When neutral V(Hf) in tetragonal HZO (HfZrO4) in #113 (calculated in a cell of 24 atoms) is calculated with DFT-PBEsol, the mean radial shift ⟨Δr⟩ of the defect's first neighbours (negative if inward) is 0.271 Å and the greatest distance moved by any host atom is 0.786 Å.
We ran DFT-PBE on neutral V(Ga) in rhombohedral GaIn2LuO6 in #146 (calculated in a cell of 40 atoms) and found that its mean radial shift ⟨Δr⟩ of the defect's first neighbours (negative if inward) is 0.261 Å and its greatest distance moved by any host atom is 0.302 Å.
We ran DFT-PBE on neutral V(Ga) in rhombohedral Al2GaInO6 in #146 (calculated in a cell of 40 atoms) and found that its mean radial shift ⟨Δr⟩ of the defect's first neighbours (negative if inward) is 0.169 Å and its greatest distance moved by any host atom is 0.209 Å.
We ran DFT (r2SCAN) on a neutral Te vacancy (site 2 of 5) in Ga7Te10 in R32 (34-atom cell) and found that its mean radial shift ⟨Δr⟩ of the defect's first neighbours (negative if inward) is -0.281 Å and its greatest distance moved by any host atom is 0.558 Å.
We ran DFT (r2SCAN) on a neutral Fe-on-Co antisite in CoFe in P21/m (32-atom cell) and found that its mean radial shift ⟨Δr⟩ of the defect's first neighbours (negative if inward) is 0.006 Å and its greatest distance moved by any host atom is 0.024 Å.
When neutral In(Y) in AuCu3-type In3Y (calculated in a cell of 32 atoms) is calculated with DFT-PBEsol, the mean radial shift ⟨Δr⟩ of the defect's first neighbours (negative if inward) is -0.015 Å and the greatest distance moved by any host atom is 0.015 Å.
We ran DFT-PBE on neutral V(As) (site 2 of 7) in triclinic Ga5In2As7 in #1 (calculated in a cell of 28 atoms) and found that its mean radial shift ⟨Δr⟩ of the defect's first neighbours (negative if inward) is -0.184 Å and its greatest distance moved by any host atom is 0.957 Å.
We ran DFT-PBE on neutral V(Nb) in monoclinic yttrium niobate (YNbO4) in #4 (calculated in a cell of 24 atoms) and found that its mean radial shift ⟨Δr⟩ of the defect's first neighbours (negative if inward) is 0.302 Å and its greatest distance moved by any host atom is 0.884 Å.
When a neutral Nb vacancy in TaNbN in P31m (27-atom cell) is calculated with DFT (r2SCAN), the mean radial shift ⟨Δr⟩ of the defect's first neighbours (negative if inward) is 0.056 Å and the greatest distance moved by any host atom is 0.144 Å.
When neutral Zn(Mo) in double perovskite MoZnBa2O6 (calculated in a cell of 40 atoms) is calculated with DFT (r2SCAN), the mean radial shift ⟨Δr⟩ of the defect's first neighbours (negative if inward) is 0.140 Å and the greatest distance moved by any host atom is 0.140 Å.
We ran r2SCAN+D3(BJ) on neutral Se(Mo) (site 1 of 4) in trigonal Mo4SSe7 in #156 (calculated in a cell of 36 atoms) and found that its mean radial shift ⟨Δr⟩ of the defect's first neighbours (negative if inward) is 0.160 Å and its greatest distance moved by any host atom is 0.202 Å.
When neutral P(Au) (next to 2 As and 1 P) in orthorhombic Sr4Au4AsPBi2 in #44 (calculated in a cell of 24 atoms) is calculated with DFT-PBEsol, the mean radial shift ⟨Δr⟩ of the defect's first neighbours (negative if inward) is 0.177 Å and the greatest distance moved by any host atom is 0.236 Å.
When neutral V(Sb) in PbSb2O6-type strontium metaantimonate in #162 (calculated in a cell of 27 atoms) is calculated with DFT-PBEsol, the mean radial shift ⟨Δr⟩ of the defect's first neighbours (negative if inward) is 0.176 Å and the greatest distance moved by any host atom is 0.257 Å.
When a neutral C vacancy in ZnCdC2O6 in R-3 (40-atom cell) is calculated with DFT (r2SCAN), the mean radial shift ⟨Δr⟩ of the defect's first neighbours (negative if inward) is -0.037 Å and the greatest distance moved by any host atom is 0.144 Å.
We ran DFT-PBEsol on a neutral Ge vacancy (site 1 of 2) in SiGe5N8 in I-4 (28-atom cell) and found that its mean radial shift ⟨Δr⟩ of the defect's first neighbours (negative if inward) is 0.015 Å and its greatest distance moved by any host atom is 0.136 Å.
When neutral V(O) (site 2 of 2) in rhombohedral AlGa3O6 in #146 (calculated in a cell of 40 atoms) is calculated with DFT (r2SCAN), the mean radial shift ⟨Δr⟩ of the defect's first neighbours (negative if inward) is -0.066 Å and the greatest distance moved by any host atom is 0.468 Å.
We ran DFT-PBE on neutral C(N) in rhombohedral NbHfCN in #160 (calculated in a cell of 28 atoms) and found that its mean radial shift ⟨Δr⟩ of the defect's first neighbours (negative if inward) is -0.031 Å and its greatest distance moved by any host atom is 0.048 Å.
When neutral Te(S) in trigonal Cd3SSeTe in #156 (-1.5% biaxial epitaxial strain on (0001) (ordered-phase indexing), 24-atom simulation cell) is calculated with DFT-PBEsol, the mean radial shift ⟨Δr⟩ of the defect's first neighbours (negative if inward) is 0.202 Å and the greatest distance moved by any host atom is 0.346 Å.
When neutral Nb(W) in orthorhombic WNbSi4 in #65 (calculated in a cell of 36 atoms) is calculated with DFT-PBEsol, the mean radial shift ⟨Δr⟩ of the defect's first neighbours (negative if inward) is 0.017 Å and the greatest distance moved by any host atom is 0.020 Å.
When neutral V(Cu) in trigonal InCu2ScO4 in #164 (calculated in a cell of 32 atoms) is calculated with DFT-PBEsol, the mean radial shift ⟨Δr⟩ of the defect's first neighbours (negative if inward) is 0.087 Å and the greatest distance moved by any host atom is 0.143 Å.
When neutral V(Zr) (site 2 of 2) in orthorhombic Zr2GeSiO8 in #35 (calculated in a cell of 24 atoms) is calculated with DFT-PBE, the mean radial shift ⟨Δr⟩ of the defect's first neighbours (negative if inward) is 0.118 Å and the greatest distance moved by any host atom is 0.164 Å.
When neutral As(Ga) (next to 3 P and 1 Sb) in trigonal Ga3PAsSb in #156 (calculated in a cell of 24 atoms) is calculated with DFT (LDA), the mean radial shift ⟨Δr⟩ of the defect's first neighbours (negative if inward) is 0.102 Å and the greatest distance moved by any host atom is 0.128 Å.
When neutral Zr(Ba) in cubic SnZrBa2O6 in #225 (calculated in a cell of 40 atoms) is calculated with DFT-PBEsol, the mean radial shift ⟨Δr⟩ of the defect's first neighbours (negative if inward) is -0.051 Å and the greatest distance moved by any host atom is 0.523 Å.
When a neutral Ti vacancy in TiSiO4 in I-4 (24-atom cell) is calculated with DFT-PBE, the mean radial shift ⟨Δr⟩ of the defect's first neighbours (negative if inward) is 0.156 Å and the greatest distance moved by any host atom is 0.533 Å.
We ran DFT-PBE on neutral V(Al) in trigonal Al2Ti4CN in #164 (calculated in a cell of 32 atoms) and found that its mean radial shift ⟨Δr⟩ of the defect's first neighbours (negative if inward) is -0.001 Å and its greatest distance moved by any host atom is 0.038 Å.
When a neutral Te vacancy (next to 4 Zn) in CdZn5S3Te3 in P3m1 (36-atom cell) is calculated with DFT (LDA), the mean radial shift ⟨Δr⟩ of the defect's first neighbours (negative if inward) is -0.386 Å and the greatest distance moved by any host atom is 0.665 Å.
When a neutral S vacancy (next to 3 Zr) in ZrSnS4 in P-3m1 (24-atom cell) is calculated with PBE+D3(BJ), the mean radial shift ⟨Δr⟩ of the defect's first neighbours (negative if inward) is 0.067 Å and the greatest distance moved by any host atom is 0.070 Å.
When neutral V(N) (site 8 of 8) in monoclinic GeSi5N8 in #6 (calculated in a cell of 28 atoms) is calculated with DFT-PBEsol, the mean radial shift ⟨Δr⟩ of the defect's first neighbours (negative if inward) is -0.086 Å and the greatest distance moved by any host atom is 0.174 Å.
When neutral V(Al) (next to 4 As) in monoclinic Ga2Al3P3As2 in #8 (calculated in a cell of 30 atoms) is calculated with DFT-PBEsol, the mean radial shift ⟨Δr⟩ of the defect's first neighbours (negative if inward) is -0.313 Å and the greatest distance moved by any host atom is 0.319 Å.
When neutral V(As) in ThCr2Si2-type Pd2BaAs2 (calculated in a cell of 25 atoms) is calculated with DFT-PBE, the mean radial shift ⟨Δr⟩ of the defect's first neighbours (negative if inward) is 0.490 Å and the greatest distance moved by any host atom is 0.606 Å.
We ran DFT-PBEsol on neutral Ge(Mg) (site 1 of 2) in rhombohedral SnMg2GeO6 in #146 (calculated in a cell of 40 atoms) and found that its mean radial shift ⟨Δr⟩ of the defect's first neighbours (negative if inward) is 0.103 Å and its greatest distance moved by any host atom is 0.190 Å.
When a neutral Mg vacancy in perovskite KMgF3 in Pm-3m (40-atom cell) is calculated with DFT (r2SCAN), the mean radial shift ⟨Δr⟩ of the defect's first neighbours (negative if inward) is 0.075 Å and the greatest distance moved by any host atom is 0.087 Å.